## Ag at the Σ7 (321)[-111] symmetric tilt grain boundary in fcc Rh, one solute atom per 0.81 nm²
DFT-r2SCAN results
remark: this method missed its lab check
min E_seg vs. substitutional solute in bulk Rh (E_seg < 0: segregation favored): -0.30 eV